Q: What does HSE give for substitutional N at the O site in amorphous InGaZnO4 quenched at 270 K/ps (O site originally coordinated by Ga (1.88 Å), two In (2.08 and 2.36 Å) and Zn (2.28 Å)) (remark: a learned potential made the glass; not checked against measurements, and a related check on crystals missed; a single hole may be bound too weakly; one site in one model; includes a lasting rearrangement of the glass)?
A: The effective U of the defect is 0.10 eV.

Task: estimate the HSE06-D3(BJ)//r2SCAN+rVV10 result for the etch step (*O)2SiF2 + HF(g) + iPrOH(g) → (*O)SiF3 + *OH + CH3(CH(CH3)(OH))(g) (HF breaking the Si-O back bond, with iPrOH as the proton's relay; once the site has reacted with 1 HF) on amorphous SiO2 with 4.1 OH per nm² (at the Si that starts bonded to F at 1.57, F at 1.58, O at 1.60 and O at 1.61 Å, whose 1.61 Å bond breaks, 1.45 nm² cell) (remark: one patch of a glass that a learned potential made; one site of one small amorphous model; the surface is metastable, as it has a lower form).
Answer: calculated band gap of the thin slab before the reaction step, including surface states 7.42 eV, highest occupied level of the slab relative to the vacuum level before reaction -8.96 eV, E_LUMO (slab, before reaction, vs. vacuum) -1.54 eV, calculated band gap Eg of the thin slab after reaction (surface states included, any gas-phase product removed) 7.52 eV, top of the slab's occupied states relative to vacuum at the end of the step, with any evolved gas removed -9.27 eV and lowest unoccupied orbital energy ε_LUMO of the slab relative to E_vac (post-step, any volatile product removed) -1.75 eV